Calculated properties

At the PBEsol on r²SCAN+rVV10 geometries level, KNbO3 perovskite (biaxially strained (110) film, ε = 0%, space group R3m, pseudo-cubic frame with a ≤ b) (remark: this method missed its lab check; one mode may be slightly unstable) shows an optical dielectric constant along the a axis of 5.46, an ion-clamped dielectric constant along b of 5.46 and an optical-frequency dielectric constant for E ∥ c of 5.47.

According to LDA, a perovskite (BaTiO3)_8 cell with Ga occupying 1 and Ta occupying 1 of the Ti positions (lowest-energy config. found, stress = 0, SG Cm, pseudocubic a ≤ b ≤ c) (remark: the same calculation in PBEsol on the r2SCAN+rVV10 structure missed its lab check) has an optical dielectric constant along the a axis of 5.95, an ion-clamped dielectric constant along b of 5.95 and an optical-frequency dielectric constant for E ∥ c of 5.90.

At the PBEsol on r²SCAN+rVV10 geometries level, the 8-formula-unit BaTiO3 perovskite supercell with 1 Nd substituted for Ba and 1 Al for Ti (one special quasirandom structure relaxed to zero stress, space group R3m, pseudocubic a ≤ b ≤ c) (remark: this method missed its lab check) shows an optical dielectric constant along the a axis of 5.99, an ion-clamped dielectric constant along b of 5.99 and an optical-frequency dielectric constant for E ∥ c of 5.99.

According to LDA, perovskite SrZrO3 with 1 Bi and 1 K for Sr per 8 formula units (cell relaxed to zero stress, most favorable configuration found, in space group Pm, pseudocubic coordinate system with a ≤ b ≤ c) (remark: the same calculation in PBEsol on the r2SCAN+rVV10 structure missed its lab check; functionals give different space groups) has an optical dielectric constant along the a axis of 4.87, an ion-clamped dielectric constant along b of 4.88 and an optical-frequency dielectric constant for E ∥ c of 4.88.